We ran ωB97X-D3(BJ) on the transition structure for formation of BHBr2 and SiH3SiH2Br via gas-phase ligand exchange of BBr3 with Si2H6 (singlet path) and found that its Si-Br distance (forming bond) is 2.54 Å and its Si-Br Mayer bond order (forming bond) is 0.56.
When the reactant complex of the gas-phase reaction Ru(dmbd)(CO)2 + cyclo[NHSiH2NHSiH2] → RuH(cyclo[NSiH2NHSiH2])(dmbd)(CO)2 (singlet; second reactant: a molecular model of a silazane ring of two Si; surface modeled: silicon nitride; dmbd: 2,3-dimethylbutadiene) is calculated with ωB97X-D3(BJ), the Ru-Si distance (additional bond between the two reactants) is 2.42 Å, the Ru-Si Mayer bond order (additional bond between the two reactants) is 0.66, the Ru-H distance (additional bond between the two reactants) is 1.65 Å, the Ru-H Mayer bond order (additional bond between the two reactants) is 0.51 and the total Hirshfeld charge on the first reactant's atoms is 0.16 e.
When the gas-phase dissociative electron attachment e⁻ + Ir(iPr-amd)(CO) → Ir(iPr-amd)⁻ (rearranged) + CO (iPr-amd: N,N'-diisopropylacetamidinato) is calculated with ωB97M-V//ωB97X-D3(BJ) (remark: not checked against measurements; far from the other functionals; includes a large, rough spin-orbit shift; a ground state's spin is unsure), the thermochemical threshold energy at 0 K is 2.23 eV.
When the reaction HfCl4 → HfCl3* + Cl* (dissociative adsorption) on bare α-quartz SiO2(0001), closed by siloxane bridges (1.44 nm² cell) is calculated with r2SCAN+rVV10 (remark: this method missed its lab check on barriers; a lower path may exist; may be largely strain; the saddle may be that of another motion), the activation barrier (from the adsorbed state) is 4.04 eV, the transition-state energy (relative to the separated reactants) is 3.64 eV, the reverse barrier is 0.56 eV and the overall barrier (largest rise from any state to a later one) is 4.04 eV.